According to transition-state theory on r²SCAN+rVV10, the reaction [C4H9S]* + LaCp3 → C5H5* + [C4H9S]La(C5H5)2 (LaCp3 = tris(cyclopentadienyl)lanthanum) at a full inhibitor layer of butanethiol (bound by BuSH → C4H9S* + ½ H2; 6.1 per nm²), less one molecule per cell, on bare (110) face of tungsten (1.48 nm² slab cell, gas phase at 10 Pa) (remark: not checked against measurements; from a constrained structure, not a true saddle; the final products' energy is unknown; the reference layer relaxed to a lower form; with estimated vibrations) has a log₁₀ of the net reaction rate per surface site (s⁻¹) at 150 °C, side reactions ignored of -45.7, a log₁₀ of the net reaction rate per surface site (s⁻¹) at 250 °C, side reactions ignored of -37.5 and a log₁₀ of the net reaction rate per surface site (s⁻¹) at 350 °C, side reactions ignored of -31.9.